## Nb [Im-3m], In on Nb's site at the 1/2⟨111⟩ edge dislocation, Burgers vector 1/2⟨111⟩, line along ⟨112⟩, glide plane (110), one defect per 8.0 Å of line
GGA-PBEsol results
shortest bond length of In at the dislocation core: 2.87 Å
q_Löwdin(In) at the dislocation core: -0.78 e
distance r from the core center, most stable site: 1.9 Å
Voronoi excess volume of its most favourable core site before segregation: 12.2 %